Calculated properties

formula & space group & case & method & remark & result & observed \\
\hline
antiparallel bilayer of ZnBr$_2$ with the CdI$_2$ structure on top of GaSe, stacking sequence AbbA AcB & - & atomic planes listed from the bottom, A/B/C for anions, layers strained to share one in-plane unit cell & r2SCAN+rVV10 & not checked against measurements & energy relative to AbbA BaC stacking 58.81 meV per unit cell; interlayer spacing between the facing atomic planes 3.917 Å; electrostatic potential step (vacuum above minus below) 25.8 mV & - \\
the reaction HCOOH* → COOH* + H* on Ir(111) precovered with 1.9 (EtCp) per nm² & - & 1.61 nm² cell & optB88-vdW//rev-vdW-DF2 & not checked against measurements & reaction energy (each species adsorbed separately) -0.58 eV & - \\
α-gallium(III) nitride & - & complex formed by B substituting for Ga and B substituting for Ga, charge +1, C1 symmetry, local vibrational mode: the 2nd highest of 13 found about its light atoms & r²SCAN & further local modes may be missing & isotope shift of the harmonic wavenumber (¹⁰B in place of ¹¹B at both of the defect's B) 31.1 cm-1 & - \\
a-InGaO (In:Ga = 1:1) & - & Ga atom (bonded to 4 O; to 5 O without the defect; 2.86 Å from the defect) at an O vacancy holding two H (charge +2; as one H on metal and a hydroxyl; the missing O was bonded to 3 Ga; nearest metals Ga at 1.9 Å, Ga at 2.0 Å, Ga at 2.4 Å, In at 3.3 Å and Ga at 3.3 Å) & HSE06 on r2SCAN geometries & such values missed their lab check; a learned potential made the glass & quadrupole coupling C_Q of ⁷¹Ga -24.7 MHz & - \\
corundum (aluminium oxide) & - & complex formed by N substituting for O and Si substituting for Al, charge +1, spin 1/2, about C1 symmetry, nucleus: Si with 5 O at 1.77 to 1.91 Å and 1 N at 1.80 Å, part of the defect, 1.8 Å from the atom with the most spin & DD-PBE0 on HSE06 geometries & - & net spin on the atom (in its Voronoi cell) -0.003 electrons & - \\
Si(OH)$_3$–CH$_3$ + HF (aqueous Si–C cleavage, low-k organosilicate cluster model) & - & 6 further explicit waters, etchant at 1 mol/L, a second alternative to the lowest path found, dissociative path & PBE0-D3(BJ)/SMD//B3LYP-D4 & this method missed its lab check; rough, as a constrained structure stands in for a saddle & Gibbs energy barrier at 25 °C (largest rise from the reactants or any minimum reached first) 171.6 kJ/mol & - \\
cobalt (Co) & P6$_3$/mmc, #194 & (3$\bar{1}$$\bar{2}$0) surface plane, non-reconstructed, misoriented from (10$\bar{1}$0), terraces capped by a narrowly spaced plane pair, second most energetically favorable edge termination at the PBEsol level, its lowest-coordination site being Co with 5 nearest neighbors & LDA on rescaled PBEsol geometries & not checked against measurements & surface energy 3.54 J/m2 & Co (phase not stated): mean surface energy = 2.282 J/m² (high temperature, printed temperature unit doubtful) \\
fluorite calcium fluoride & - & Cd substituting for Ca & r²SCAN & - & Bader charge of the Cd atom (defect charge 0) 1.53 e; Bader charge of the Cd atom (defect charge -2) 0.22 e & - \\
the reaction C2H4* → 2 CH2* on Hf/N-terminated HfN(100) & - & - & harmonic transition-state theory on optB88-vdW//rev-vdW-DF2 & the same calculation in rev-vdW-DF2 missed its lab check on barriers & log10 of the forward rate constant in s⁻¹ (200 °C) -2.9; log10 of the forward rate constant in s⁻¹ (300 °C) 0.0; log10 of the forward rate constant in s⁻¹ (400 °C) 2.0; log10 of the backward rate constant in s⁻¹ (300 °C, per site at unit coverages) 5.6; log10 of the reaction probability per collision from the gas (300 °C) -6.3 & - \\
rutile stannic oxide & - & Co substituting for Sn, charge 0, spin 1/2, about D2h symmetry, nucleus: Co with 6 O at 1.91 to 1.93 Å, part of the defect and with the most spin & HSE06 & transition-metal guests' couplings missed their lab check; the orbital term is left out, and may be large & isotropic ⁵⁹Co hyperfine coupling a -115 MHz; axial ⁵⁹Co hyperfine coupling b (A∥ = a + 2b) -136 MHz & - \\
Si-N cleavage reaction in the SiN_x wet etch by aqueous HF (model cluster SiF$_3$-NHSiH$_3$) & - & 6 added explicit waters, c(etchant) = 1 mol/L, along the associative path & ωB97M-V/C-PCM//B3LYP-D4 & this method missed its lab check; the change with temperature is unreliable; ωB97M-V's Si-N barriers are far below those from measured etch rates & log10 of the Eyring rate per bond in s⁻¹ (80 °C, 1 mol/L of etchant) 4.1 & - \\
(101) face of α-cristobalite (SiO$_2$) bearing 4.9 single silanols (≡Si–OH) per square nanometre & - & reaction O-SiH(OH)2* + H2O → O-Si(OH)3* + H2 (co-reactant's ligand exchange; following O-H* + SiH(NMe2)3 → O-SiH(NMe2)2* + HNMe2 and then O-SiH(NMe2)2* + H2O → O-SiH(NMe2)(OH)* + HNMe2 and then O-SiH(NMe2)(OH)* + H2O → O-SiH(OH)2* + HNMe2; the grafted Si is bonded to one O of the surface), lateral cell size 1.63 nm² & r2SCAN+rVV10 & this method missed its lab check on barriers; a higher saddle may lie on the way & activation barrier (from the adsorbed state) 1.76 eV; transition-state energy (relative to the separated reactants) 0.99 eV; reverse barrier (from the adsorbed products) 2.00 eV & - \\
H loss from CH$_2$OH* to give HCHO* and H* on the N-terminated (10$\bar{1}$1) facet of epsilon-TaN & - & - & optB88-vdW//rev-vdW-DF2 & not checked against measurements & reaction energy (each species adsorbed separately) -1.85 eV & - \\
Pd$_3$Be & Cmcm, #63 & - & RPBE & not checked against measurements & product ρλ of resistivity and mean free path (constant mean free path, along a) 9.91 ×10⁻¹⁶ Ω m²; product ρλ of resistivity and mean free path (constant mean free path, along b) 13.0 ×10⁻¹⁶ Ω m²; product ρλ of resistivity and mean free path (constant mean free path, along c) 15.6 ×10⁻¹⁶ Ω m²; product ρλ of resistivity and mean free path (constant mean free path, averaged over directions) 12.4 ×10⁻¹⁶ Ω m² & - \\
initially bare Al(100), after adsorbing 9.4 S per nm² & - & 1.27 nm² cell & r2SCAN+rVV10 & a rebuilt layer, which a real surface needn't reach & number of broken back bonds in the cell 26 & - \\
a single Ag adatom on Nb(100) & - & - & PBEsol & the same calculation in r2SCAN+rVV10 missed its lab check on metal adatoms & adsorption energy from the free atom (negative if bound) -3.232 eV & - \\
strontium-doped Hf$_{0.5}$Zr$_{0.5}$O$_2$, antipolar orthorhombic phase (Pbca), 3.12% of cation sites doped, 1.56% of oxygen sites vacant as compensation & - & epitaxial constraint: polar phase (111), biaxial strain -1%, orientation of lowest energy for this phase, 1 SQS, Zr$_{16}$Hf$_{15}$SrO$_{63}$ & HSE06 on r2SCAN+rVV10 geometries & not checked against measurements & calculated band gap (counting any defect levels) 5.63 eV & - \\
short-circuited W(110)/ZrO$_2$(001)/W(110) capacitor with a polar Pca2_1 film & - & 8 cation planes thick, bcc W strained to fit the film, abrupt single-domain model, polarization counted from cubic fluorite, with 1 O added for each outermost cation at its top interface, polarized toward the top interface, planes counted from the interface that the polarization points away from & r2SCAN+rVV10 & not checked against measurements & mean cation Bader charge in cation plane 1 2.45 e; mean cation Bader charge in cation plane 2 2.68 e; mean cation Bader charge in cation plane 3 2.68 e; mean cation Bader charge in cation plane 4 2.68 e; mean cation Bader charge in cation plane 5 2.68 e; mean cation Bader charge in cation plane 6 2.68 e & - \\
amorphous SiBCN containing 8 atomic percent hydrogen (modeled as Si$_{28}$B$_{24}$N$_{54}$C$_8$H$_{10}$) & - & reaction Si-C + CH3OH → Si-OCH3 + H-C of one molecule with one Si-C bond, one bond picked for low TS energy, r = 1.82 Å, attacked Si coordination: 3 N + 1 C, leaving C coordination: 1 B + 2 Si (106°, 133° to the bond) & transition-state theory on r2SCAN+rVV10 & not checked against measurements; the glass is a bond-switching model; other bonds change too; this glass's gap and easiest reactions may be those of defects; may be several orders of magnitude too high; the attacked bond doesn't fully break; counted from a lower form of the glass; no tunnelling or back reaction & log10 of the rate per bond in s⁻¹ (in equilibrium with the gas at 1 bar, 25 °C) 2.1 & - \\
amorphous mixed oxide of indium, gallium and zinc in the atomic proportions 1:3:6 & - & Ga atom (bonded to 4 O at 1.83 to 1.93 Å), defect-free, melt-quenched sample 6 & r²SCAN & such values missed their lab check; a learned potential made the glass & quadrupole coupling C_Q of ⁷¹Ga 14.1 MHz; field-gradient asymmetry η 0.63 & - \\
amorphous InGaZnO4 with 6.9 OH per nm² & - & surface Ga atom (bonded to 4 O, and to O of the adsorbate; 2.2 Å below the adsorbate-free surface's top heavy atom) beside the adsorbed product of the step O-HfCl3* + H2O → O-HfCl2(OH)* + HCl (earlier: HfCl4 binds at O-H and loses Cl as HCl), coverage 0.86 per nm² & HSE06 ΔSCF on r2SCAN+rVV10 geometries & its lab check passed, but had no case like this; one small patch, and a learned potential made the glass; the surface is metastable, as it has a lower form; its calibration, in a metal, may not carry over; the product may have lower forms & core-level Ga 2p3/2 binding energy (from the vacuum level of the adsorbate-free surface, calibrated to one measured line) 1122.09 eV & - \\
amorphous In-Zn oxide (In:Zn = 5:1) & - & O atom (bonded to 3 In and 1 Zn; 2.93 Å from the defect) at interstitial H (charge -1; as H on metal; nearest metals In at 1.9 Å, In at 2.0 Å, Zn at 2.7 Å, In at 3.2 Å and In at 3.4 Å) & r²SCAN & such values missed their lab check; a learned potential made the glass; usually not the lowest form at this charge & quadrupole coupling C_Q of ¹⁷O 3.70 MHz; field-gradient asymmetry η 0.35 & - \\
the transition state of the gas-phase ligand exchange MoCp(CO)2(NO) + Al(CH3)3 → Mo(CH3)(CO)2(NO) + Al(CH3)2Cp & - & singlet path & ωB97X-V & - & magnitude of the imaginary frequency 104 cm-1; total Hirshfeld charge on the first reactant's atoms 0.04 e & - \\
aqueous oxidation of the Si-H bond of Si-H at a corner of a ten-atom cage cut from silicon and capped with H, as on a (111) face (a cluster model of silicon) by peracetic acid with HF & - & 1 mol dm⁻³ preassociated etchant, 3 further water molecules treated explicitly, oxidation in one elementary step & ωB97M-V/SMD//B3LYP-D4 & this method missed its lab check & Gibbs energy of the reactant complex relative to the separated reactants (25 °C) 23.2 kJ/mol; Gibbs energy of the transition state relative to the separated reactants (Si-O forms, H-O forms, Si-H breaks, O-O breaks and 2 H transfers, 25 °C) 134.8 kJ/mol; Gibbs energy of the product complex relative to the separated reactants (25 °C) -381.4 kJ/mol & - \\
N on Si's site with added H near the interface of nitrided SiO2 on 4H-SiC(11-20) & - & Δz = 2.3 Å into 4H-SiC from interface 1 & HSE06 & one site in one model; the passivant doesn't stay bonded at the defect; includes a wider rearrangement of the stack; its depth differs with its charge; this method missed its lab check & transition level above valence band of 4H-SiC (+2/0) 0.96 eV & - \\
amorphous mixed oxide of indium, gallium and zinc in the atomic proportions 3:1:1 & - & O atom (bonded to 2 In and 1 Ga; 3.82 Å from the defect) at interstitial H (charge -1; as a hydroxyl; nearest metals Zn at 2.3 Å, In at 2.5 Å, Zn at 2.5 Å, In at 2.7 Å and In at 3.0 Å) & r²SCAN & not checked against measurements; a learned potential made the glass; metals trap two of the electrons, and in HSE06 such forms are almost never as stable as charge +1; without the cell's charged background, about 0.2 eV higher per unit of positive charge; with the core hole its sign may differ & initial-state O 1s binding-energy shift (relative to its element's mean in the defect-free film) -0.61 eV; initial-state O 1s binding-energy shift (relative to the same atom without the defect) -0.16 eV & - \\
Li on Ir's site in amorphous Ir45Ta55 & - & mean over sites & r²SCAN & not checked against measurements; a learned potential made the glass; only 1 site gave a value; sites were chosen for an easy hop of the host's atom & barrier to hop into a neighbouring Ir vacancy 1.08 eV & - \\
A-lanthanum(III) oxide & - & complex formed by Ge substituting for La and an O interstitial, charge -1, on the O site with 4 La at 2.37 to 2.45 Å, atom: O with 4 La at 2.30 to 2.63 Å and 3 O at 2.84 to 2.87 Å, part of the defect & r²SCAN & - & Bader charge of O (ground state) -1.36 e & - \\
m-hafnium dioxide & - & complex formed by Sn substituting for Hf and Sr substituting for Hf, lowest-energy structure taken separately for each charge & HSE06 & not checked against measurements & lowest principal value of the elastic dipole (positive if it expands the crystal) (charge -2, Fermi level at the valence band top) 13.7 eV; middle principal value of the elastic dipole (positive if it expands the crystal) (charge -2, Fermi level at the valence band top) 16.4 eV; highest principal value of the elastic dipole (positive if it expands the crystal) (charge -2, Fermi level at the valence band top) 31.8 eV & - \\
w-aluminum nitride & - & Cr substituting for Al, charge -1, spin 2, about C3v symmetry, nucleus: Cr with 4 N at 2.03 to 2.07 Å, part of the defect and with the most spin & DD-PBE0 on HSE06 geometries & not checked against measurements & quadrupole coupling eQVzz/h of ⁵³Cr -49.4 MHz & - \\
TDMAH/InAs(110) (clean surface) & - & molecularly adsorbed at 0.64 per nm² & RPBE-D3//r2SCAN+rVV10 & the same calculation in r2SCAN+rVV10 missed its lab check & adsorption energy (negative if bound) -1.28 eV & - \\
the gas-phase abstraction TaF5 + GeH3 → TaF4 + GeH3F & - & - & transition-state theory with Eckart tunneling on ωB97M-V//ωB97X-D3(BJ) & not checked against measurements; strong spin-orbit coupling is left out & log10 of the rate constant in cm³ molecule⁻¹ s⁻¹ (100 °C, high-pressure limit) -19.1; log10 of the rate constant in cm³ molecule⁻¹ s⁻¹ (200 °C, high-pressure limit) -17.8; log10 of the rate constant in cm³ molecule⁻¹ s⁻¹ (300 °C, high-pressure limit) -17.0; log10 of the rate constant in cm³ molecule⁻¹ s⁻¹ (400 °C, high-pressure limit) -16.4 & - \\